Computed values

compound & symmetry & functional & net magnetic moment μ [Bohr magnetons per atom] \\
\hline
Ag32AsO16N15S8 & P1, no. 1 & r2SCANh & 0.00 \\